{"formula": "Mg6SSe2Te3", "sg": "Pm", "xc": "MACE-MPA-0 (machine-learned potential)", "incompressibility [GPa]": 43}